Computed values

bare Mo(110), O atom (bonded to 3 Mo of the surface) of reacted SOCl2 (split into S (on Mo), O (on Mo) and 2 × Cl (on Mo)), coverage 0.89 per nm² by r2SCAN+rVV10 (remark: other products may be lower) => shortest O–Mo_surf bond distance 2.01 Å, longest O–Mo bond length to the surface 2.05 Å, z coordinate relative to the highest non-hydrogen atom of the slab without adsorbate 1.2 Å